First-principles data

the aqueous oxidation of the Si-Ge bond of SiH2F-GeH3 (a cluster model of SiGe) by HO2⁻, 3 further explicit waters, etchant at 1 mol/L, multistep oxidation; PBE0-D3(BJ)/SMD//B3LYP-D4 (remark: this method missed its lab check; the change with temperature is unreliable; another path, with a much lower barrier, may be taken instead; ωB97M-V's barriers for Ge and SiGe are far above those from measured etch rates); lg(k/s⁻¹) per bond from Eyring theory at 80 °C and c(etchant) = 1 mol/L: 8.3
aqueous Si-N bond rupture in the Si(OSiH3)3-NHSiH3 cluster model of Si oxynitride with HF and H3O⁺ as co-reactants, associative mechanism, 3 additional explicit waters, preformed etchant complex at 1 mol/L; r2SCAN-D4/SMD//B3LYP-D4 (remark: this method missed its lab check; the change with temperature is unreliable; ωB97M-V's Si-N barriers are far below those from measured etch rates); common logarithm of the transition-state theory (TST) rate per bond per second with 1 molar pre-associated etchant at 80 °C: 5.3
aqueous Ti-O scission with HCl as the etching species (Ti(OH)3-OTi(OH)3 cluster for TiO2), 3 additional explicit water molecules, 1 M preassociated etchant, incoming ligand binds to the metal first; PBE0-D3(BJ)/SMD//B3LYP-D4 (remark: this method missed its lab check; the change with temperature is unreliable; the metal has fewer neighbors than in many solids, so may react far more easily than its film; the metal may hold too few waters; ωB97M-V's barriers on metals are below measured ones; forms with a further bridge, which can be much lower, were left out); common logarithm of the transition-state theory (TST) rate per bond per second with 1 molar pre-associated etchant at 80 °C: 5.2
Si-N cleavage reaction in the SiN_x wet etch by aqueous NH3 (model cluster Si(NH2)3-NHSiH3), 3 additional explicit water molecules, 1 M etchant, associative mechanism; ωB97M-V/C-PCM//B3LYP-D4 (remark: this method missed its lab check; the change with temperature is unreliable; ωB97M-V's Si-N barriers are far below those from measured etch rates); lg(k/s⁻¹) per bond from Eyring theory at 80 °C and c(etchant) = 1 mol/L: -7.9
aqueous cleavage of the Si-N bond of Si(SiH3)(NH2)2-NHSiH3 (a cluster model of silicon-rich nitride) by water, neat H₂O, associative path, 3 added explicit H₂O; PBE0-D3(BJ)/SMD//B3LYP-D4 (remark: this method missed its lab check; the change with temperature is unreliable; ωB97M-V's Si-N barriers are far below those from measured etch rates); log₁₀(k_TST/s⁻¹) per bond (pure H₂O, 80 °C): 1.5; log₁₀(k_TST/s⁻¹) per bond (pure H₂O, 160 °C): 2.0
Si-F bond breaking on halogen-etched silicon with H2O as the attacking species (Si(SiH3)3-F cluster, aq.), neat H₂O, associative path, 3 added explicit H₂O; ωB97M-V/C-PCM//B3LYP-D4 (remark: this method missed its lab check; the change with temperature is unreliable); log₁₀(k_TST/s⁻¹) per bond (pure H₂O, 80 °C): -1.8; log₁₀(k_TST/s⁻¹) per bond (pure H₂O, 160 °C): -0.8
silicon nitride wet-etch step in which aqueous H3O⁺ breaks the Si-N bond of the model cluster Si(NHSiH3)2F-NHSiH3 by acid hydrolysis, 3 additional explicit water molecules, 1 M etchant, associative mechanism; ωB97M-V/C-PCM//B3LYP-D4 (remark: this method missed its lab check; the change with temperature is unreliable; ωB97M-V's Si-N barriers are far below those from measured etch rates); lg(k/s⁻¹) per bond from Eyring theory at 80 °C and c(etchant) = 1 mol/L: 4.0; lg(k/s⁻¹) per bond from Eyring theory at 160 °C and c(etchant) = 1 mol/L: 3.5
the aqueous oxidation of the Ge-Sn bond of GeH3-SnH3 (a cluster model of GeSn) by H2O2, 3 further explicit waters, etchant at 1 mol/L, one-step oxidation; r2SCAN-D4/SMD//B3LYP-D4 (remark: this method missed its lab check; the change with temperature is unreliable); lg(k/s⁻¹) per bond from Eyring theory at 80 °C and c(etchant) = 1 mol/L: -6.2
aqueous Si(OSiH3)3-GeH3 + HO2⁻ reaction (oxidation at the Si–Ge bond, cluster model of SiGe under native oxide), 1 M etchant, +3 explicit H2O, multi-step oxidation; LC-ωPBE-D3(BJ)/SMD//B3LYP-D4 (remark: this method missed its lab check; the change with temperature is unreliable; ωB97M-V's barriers for Ge and SiGe are far above those from measured etch rates); lg(k/s⁻¹) per bond from Eyring theory at 80 °C and c(etchant) = 1 mol/L: 2.3
Si–Ge bond cleavage in SiH3-GeH3 (a cluster model of SiGe) by OH⁻ in aqueous solution, 3 additional explicit water molecules, 1 M etchant, associative mechanism; r2SCAN-D4/SMD//B3LYP-D4 (remark: this method missed its lab check; the change with temperature is unreliable; ωB97M-V's barriers for Ge and SiGe are far above those from measured etch rates); lg(k/s⁻¹) per bond from Eyring theory at 80 °C and c(etchant) = 1 mol/L: 3.7
Zn-O bond-breaking reaction between HF and Zn(OH)(H2O)2-OIn(OH)2(H2O) in water (model cluster for oxides of In, Ga, Zn or Sn, including IGZO and ITO), plus 3 explicit H2O, etchant conc. 1 M, route beginning with attachment of the incoming group to the metal; LC-ωPBE-D3(BJ)/SMD//B3LYP-D4 (remark: this method missed its lab check; the change with temperature is unreliable; the metal has fewer neighbors than in many solids, so may react far more easily than its film; the metal may hold too few waters; ωB97M-V's barriers on metals are below measured ones; forms with a further bridge, which can be much lower, were left out); lg(k/s⁻¹) per bond from Eyring theory at 80 °C and c(etchant) = 1 mol/L: 7.8
the aqueous cleavage of the Si-N bond of Si(OH)3-N(SiH3)2 (a cluster model of silicon nitride) by HF with H3PO4, 3 further explicit waters, etchant at 1 mol/L, its parts already together, associative path; LC-ωPBE-D3(BJ)/SMD//B3LYP-D4 (remark: this method missed its lab check; the change with temperature is unreliable; ωB97M-V's Si-N barriers are far below those from measured etch rates); common logarithm of the transition-state theory (TST) rate per bond per second with 1 molar pre-associated etchant at 80 °C: 2.2; common logarithm of the transition-state theory (TST) rate per bond per second with 1 molar pre-associated etchant at 160 °C: 2.0